Calculated properties

At the r²SCAN level, trigonal Al₂CuLi₃O₄F₂ in P3̄m1, #164 shows a volumetric mass density of 3.65 g/cm³, a decomposition energy (negative if stable) of 74 meV atom⁻¹ and an E_coh per atom of 5.14 eV/atom.
At the r²SCAN level, Sr10O(AsO4)6 in P-6 shows a volumetric mass density of 4.40 g/cm³, a decomposition energy (negative if stable) of 15 meV atom⁻¹ and an E_coh per atom of 5.12 eV/atom.
According to r²SCAN, orthorhombic Pt₃Cs₂Ge₃ in Cmcm, #63 has a volumetric mass density of 8.14 g/cm³, a decomposition energy (negative if stable) of 74 meV atom⁻¹, an E_coh per atom of 4.18 eV/atom and a DOS at the Fermi level of 0.29 per eV per atom.
According to r²SCAN, tetragonal Zr₅CN₄ in I4/m, #87 has a volumetric mass density of 7.10 g/cm³, a decomposition energy (negative if stable) of 3 meV atom⁻¹, an E_coh per atom of 7.31 eV/atom and a DOS at the Fermi level of 0.31 per eV per atom.
In experiments on HgTe (F-43m), the density is 8.17 g/cm³ and the cohesive energy is 1.6 eV per atom (298 K). According to r2SCAN+rVV10, cinnabar mercuric telluride in P3₁21, #152 has a volumetric mass density of 8.79 g/cm³ and an E_coh per atom of 1.75 eV/atom.
In the lab, PbTiO3 (P4mm) shows a density of 7.9 g/cm³ (single crystal). According to r²SCAN, cubic lead titanium oxide has a volumetric mass density of 8.26 g/cm³, a decomposition energy (negative if stable) of 30 meV atom⁻¹ and an E_coh per atom of 5.72 eV/atom.
According to r²SCAN, tetragonal Cu₂Pd₃ in I4/mmm, #139 has a volumetric mass density of 10.90 g/cm³, a decomposition energy (negative if stable) of 5 meV atom⁻¹, an E_coh per atom of 4.11 eV/atom and a DOS at the Fermi level of 0.63 per eV per atom.
At the r2SCAN+rVV10 level, CH3NH3TlGe2Cl6 in P1 shows a volumetric mass density of 3.05 g/cm³, a decomposition energy (negative if stable) of 35 meV atom⁻¹ and an E_coh per atom of 3.39 eV/atom.
At the r2SCAN+rVV10 level, orthorhombic LaInO3 in Pnma shows a volumetric mass density of 7.54 g/cm³, a decomposition energy (negative if stable) of 91 meV atom⁻¹ and an E_coh per atom of 5.86 eV/atom.
At the r²SCAN level, hexagonal CoWP in P6̄2m, #189 shows a volumetric mass density of 12.63 g/cm³, a decomposition energy (negative if stable) of 9 meV atom⁻¹, an E_coh per atom of 5.72 eV/atom and a DOS at the Fermi level of 0.59 per eV per atom.
At the r²SCAN level, tetragonal TiAlLaSrO₆ in P4bm, #100 shows a volumetric mass density of 5.79 g/cm³ and an E_coh per atom of 6.63 eV/atom.
At the r²SCAN level, orthorhombic Ir₂SnO₆ in Pmma, #51 shows a volumetric mass density of 9.96 g/cm³, a decomposition energy (negative if stable) of 30 meV atom⁻¹, an E_coh per atom of 5.06 eV/atom and a DOS at the Fermi level of 0.32 per eV per atom.